First-principles data

With r2SCAN, we obtain for KU2S2F4 [I4/mmm] an E_f of -3.13 eV atom⁻¹.
Calculations on PtInTe [Pbca] with r2SCAN+rVV10 yield an E_f of -0.54 eV atom⁻¹.